NaAlS2 (I4/mcm) | derived from G0W0 with the Bethe-Salpeter equation (from r2SCAN) | theoretical absolute difference between the optical band gap and 5.2 eV 0.20 eV